Calculated properties

compound & symmetry & system & functional & remark & residual resistivity of one spin channel alone (spin parallel to the starting moments) [μΩ cm] & residual resistivity of one spin channel alone (spin antiparallel to the starting moments) [μΩ cm] \\
\hline
Co$_{35}$Ta$_{65}$ as a non-crystalline solid & - & melt-quenched, begun with parallel moments, atoms at rest & LDA + Kubo-Greenwood on PBEsol geometries & the same calculation in PBEsol missed its lab check on glasses; a learned potential made the glass & 260 & 260 \\
cobalt disilicide & Fm$\bar{3}$m & randomly placed Co atoms on Si sites, 12.1 per 100 lattice sites, or 18% of the Si sites, begun with parallel moments, atoms at rest, averaged over directions & LDA + Kubo-Greenwood on PBEsol geometries & - & 300 & 420 \\
dizirconium silicide & I4/mcm & randomly placed Zr vacancies, 6.2 per 100 lattice sites, or 9% of the Zr sites, begun with parallel moments, atoms at rest, averaged over directions & r2SCAN + Kubo-Greenwood on PBEsol geometries & from only one cell; not fully relaxed; this functional tends to overestimate metals' moments; relaxed without spin & 330 & 280 \\
CoSi & P213 & randomly placed interstitial C atoms, 6.2 per 100 lattice sites, begun with parallel moments, atoms at rest, averaged over directions & LDA + Kubo-Greenwood on PBEsol geometries & not checked against measurements; unreliable and perhaps mostly an artifact, as the method gives even the perfect crystal a sizable resistivity; the host has few or slow carriers, so it may be off severalfold; the interstitials may not be on their most stable site; another site could change it twofold or more; a cell changed shape, which a film might not allow; not fully relaxed & 730 & 730 \\
cobalt & P6$_{3}$/mmc & randomly placed interstitial B atoms, 6.2 per 100 lattice sites, begun with parallel moments, atoms at rest, averaged over directions & LDA + Kubo-Greenwood on PBEsol geometries & not checked against measurements; functionals differ widely on it; many defects may have changed form on relaxing; not fully relaxed & 31 & 98 \\
ScAl & Pm$\bar{3}$m & antisite disorder, long-range order parameter 0.00, where 1 is ordered and 0 random, begun with parallel moments, atoms at rest, averaged over directions & PBEsol + Kubo-Greenwood & not checked against measurements; the lattice partly rebuilt itself on relaxing; a cell changed shape, which a film might not allow; relaxed without spin & 340 & 340 \\
Ru$_{2}$Al$_{3}$ & I4/mmm & randomly placed Ru atoms on Al sites, 3.0 per 100 lattice sites, or 5% of the Al sites, begun with parallel moments, atoms at rest, averaged over directions & PBEsol + Kubo-Greenwood & over 15% unsure, as the sampled cells differ; relaxed without spin & 240 & 230 \\